With HSE06 ΔSCF on r2SCAN+rVV10 geometries, we obtain for a surface Ga atom (bonded to 4 O, and to O of the adsorbate; 2.2 Å below the adsorbate-free surface's top heavy atom) beside intact adsorbed MoO2Cl2 on bare a-InGaZnO4 surface (0.86 nm⁻² coverage) (remark: its lab check passed, but had no case like this; one small patch, and a learned potential made the glass; partly dissociated, with a bond stretched by over 18%; at best metastable, as a reacted form is lower) a XPS chemical shift of Ga 2p3/2 from the substrate component of 0.63 eV.